Computed values

- F interstitial near the amorphous HfO2/amorphous InGaZn4O7 interface, 1.9 Å into the amorphous HfO2 from interface 1, bonded to 3 Hf at charge +1, bonded to 4 Hf at charge -1, Fermi level at the VBM of amorphous InGaZn4O7, against F2 molecules: HISS (remark: one site in one model; includes a wider rearrangement of the stack; the defect moves or rebonds away from this site; not checked against measurements) formation energy (q = +1) -3.69 eV
- chemisorbed O atom on cyclopentadienyl-modified Ir(211) (1.6 ligands/nm²), slab cell with a surface area of 1.82 nm²: optB88-vdW//rev-vdW-DF2 (remark: the same calculation in rev-vdW-DF2 missed its lab check on clean surfaces) formation energy relative to H2O(g) and H2(g) -0.25 eV
- Ge vacancy near the interface of HfO2/SiO2 on Si0.75Ge0.25(001) pseudomorphically strained to Si, 1.7 Å into the Si0.75Ge0.25 from interface 4, the lower (001) face of Si0.75Ge0.25 against SiO2, at a site bonded to 4 Si, Fermi level at the VBM of Si0.75Ge0.25, against Ge: r2SCAN (remark: one site in one model; the defect moves or rebonds away from this site; not checked against measurements) formation energy (q = +1) 2.25 eV, formation energy (q = -2) 3.05 eV
- HCO(ads) on Ni2Al3(10-11) with Al termination: rev-vdW-DF2 (remark: this method missed its lab check) E_f [CH4(g)/H2O(g)/H2(g) reference] -0.09 eV
- cyclo[C(CCH)CCHCHCH] coadsorbed with 15.0 preadsorbed O atoms per nm² on Rh(211), slab cell with a surface area of 1.07 nm²: r2SCAN+rVV10//rev-vdW-DF2 (remark: the same calculation in rev-vdW-DF2 missed its lab check on clean surfaces; the surface itself rearranges; the search may have missed a lower arrangement of the layer; the slab's lower magnetic state isn't used) formation energy relative to CH4(g) and H2(g) 12.21 eV, coverage-induced change in adsorption energy from the clean surface (positive if weaker) 5.16 eV
- AlF2 on Al3Ta(110) with Al termination and an C precoverage of 8.6 per nm², slab cell with a surface area of 1.4 nm²: optB88-vdW//rev-vdW-DF2 (remark: the same calculation in rev-vdW-DF2 missed its lab check on clean surfaces; the surface itself rearranges; the layer rearranges into a lower form than its reference; the layer has a lower arrangement that the search missed; may include a further rebuilding of the surface) energy of formation from Al(s), HF(g) and H2(g) -4.81 eV
- a Ga vacancy near the interface of SiO2 on the polar faces of GaN, 6.0 Å into the GaN from interface 1, the Ga face, (0001), of GaN against SiO2, at a site bonded to 4 N, Fermi level at the VBM of GaN, against α-Ga: HSE06 (remark: one site in one model; not converged with the cell's size; an unsure charge correction; a hybrid's energy for a metal is a doubtful reference; not checked against measurements) formation energy (q = -2) 10.99 eV, formation energy (q = -3) 13.17 eV
- interstitial H near the interface of nitrided SiO2 on 4H-SiC(11-20), 2.3 Å into the amorphous SiO2 from interface 1, bonded to 1 N at charge +1, bonded to 1 Si at charge -1, Fermi level at the VBM of 4H-SiC, against H2 molecules: HSE06 (remark: one site in one model; not checked against measurements) formation energy (q = 0) 2.58 eV
- an S vacancy near the interface of amorphous Al2O3 on monolayer MoS2, 1.5 Å into the monolayer MoS2 from interface 1, at a site bonded to 3 Mo, Fermi level at the VBM of monolayer MoS2, against orthorhombic S8: r2SCAN+rVV10 (remark: one site in one model; a broken-symmetry spin state; not checked against measurements) formation energy (q = -1) 4.32 eV
- CH2CHCH adsorbed on the Al/Ir-terminated (110) surface of IrAl precovered with Al at 3.9 nm⁻², slab cell with a surface area of 1.02 nm²: optB88-vdW//rev-vdW-DF2 (remark: the same calculation in rev-vdW-DF2 missed its lab check on clean surfaces) formation energy relative to CH4(g) and H2(g) 1.86 eV, coverage-induced change in adsorption energy from the clean surface (positive if weaker) -0.99 eV
- MeCp-precovered Ru(0001) (1.9 ligands/nm²) with adsorbed CH2OH, slab cell with a surface area of 1.59 nm²: RPBE//rev-vdW-DF2 (remark: the same calculation in rev-vdW-DF2 missed its lab check on clean surfaces) E_f [CH4(g)/H2O(g)/H2(g) reference] 1.89 eV
- SiH3 on Ni/Si-terminated NiSi(111) with 1.3 iPr-amd nm⁻² preadsorbed, 1.54 nm² cell, iPr-amd: N,N'-diisopropylacetamidinate: r2SCAN+rVV10//rev-vdW-DF2 (remark: the same calculation in rev-vdW-DF2 missed its lab check on clean surfaces) formation energy relative to SiH4(g) and H2(g) -0.86 eV